Computed values

[r2SCAN+rVV10] phosphorus triiodide (P6_3): crystallographic density Dx = 4.33 g/cm^3, cohesive energy (E_coh) = 2.03 eV atom⁻¹ [lab value: density 4.18 g/cm³ (hexagonal, X-ray density)]
[r2SCAN+rVV10] Ga2Se (P-3m1): crystallographic density Dx = 5.14 g/cm^3, ΔE vs. competing phases = 79 meV atom⁻¹, cohesive energy (E_coh) = 3.29 eV atom⁻¹, DOS at EF = 0.10 per eV per atom [lab value: Ga2Se (phase not stated): density 5.02 g/cm³]
[r2SCAN+U] Ga3VO6 (C2/c): crystallographic density Dx = 5.53 g/cm^3, ΔE vs. competing phases = 8 meV atom⁻¹
[r2SCAN+rVV10] Co2B2O3Se3 (P-1): crystallographic density Dx = 4.80 g/cm^3, ΔE vs. competing phases = 84 meV atom⁻¹, cohesive energy (E_coh) = 5.31 eV atom⁻¹, DOS at EF = 0.23 per eV per atom
[DFT-r2SCAN] Fe7CoRh6 (R-3): crystallographic density Dx = 9.65 g/cm^3, ΔE vs. competing phases = 38 meV atom⁻¹, cohesive energy (E_coh) = 5.20 eV atom⁻¹, DOS at EF = 0.52 per eV per atom
[DFT-r2SCAN] Mn4GeSe2 (P-3m1): crystallographic density Dx = 4.83 g/cm^3, ΔE vs. competing phases = 44 meV atom⁻¹, cohesive energy (E_coh) = 3.69 eV atom⁻¹
[DFT-r2SCAN] Pt2Au2ZrO5 (P21/m): crystallographic density Dx = 11.59 g/cm^3, ΔE vs. competing phases = 95 meV atom⁻¹, cohesive energy (E_coh) = 5.13 eV atom⁻¹, DOS at EF = 0.09 per eV per atom
[DFT-r2SCAN] Ca4AuSb3 (P212121): crystallographic density Dx = 5.21 g/cm^3, ΔE vs. competing phases = 46 meV atom⁻¹, cohesive energy (E_coh) = 3.50 eV atom⁻¹
[r2SCAN+rVV10] AuSnF3 (P2_1/m): crystallographic density Dx = 8.24 g/cm^3, ΔE vs. competing phases = 73 meV atom⁻¹, cohesive energy (E_coh) = 4.03 eV atom⁻¹, DOS at EF = 0.06 per eV per atom
[r2SCAN+rVV10] Zn3Sn3P4 (P-4m2): crystallographic density Dx = 5.12 g/cm^3, ΔE vs. competing phases = 44 meV atom⁻¹, cohesive energy (E_coh) = 3.14 eV atom⁻¹, DOS at EF = 0.09 per eV per atom
[DFT-r2SCAN] Ag2PtHfO5 (P-1): crystallographic density Dx = 9.60 g/cm^3, cohesive energy (E_coh) = 5.02 eV atom⁻¹
[DFT-r2SCAN] Sc2Ga3N5 (Pmn2_1): crystallographic density Dx = 5.34 g/cm^3, ΔE vs. competing phases = 60 meV atom⁻¹, cohesive energy (E_coh) = 5.26 eV atom⁻¹
[DFT-r2SCAN] brezinaite (Cr3S4) (C2/m): crystallographic density Dx = 4.03 g/cm^3, ΔE vs. competing phases = -11 meV atom⁻¹, cohesive energy (E_coh) = 4.20 eV atom⁻¹ [lab value: density 4.12 g/cm³ (brezinaite, calculated from X-ray cell)]
[DFT-r2SCAN] Ir4Ge3 (Pnma): crystallographic density Dx = 15.60 g/cm^3, ΔE vs. competing phases = 226 meV atom⁻¹, cohesive energy (E_coh) = 5.79 eV atom⁻¹, DOS at EF = 0.37 per eV per atom
[r2SCAN+D4] Sb4As2Te3 (R-3m): crystallographic density Dx = 6.21 g/cm^3, DOS at EF = 0.081 per eV per atom
[DFT-r2SCAN] LaVMn2 (P4/nmm): crystallographic density Dx = 6.32 g/cm^3, ΔE vs. competing phases = 74 meV atom⁻¹, cohesive energy (E_coh) = 3.81 eV atom⁻¹, DOS at EF = 0.54 per eV per atom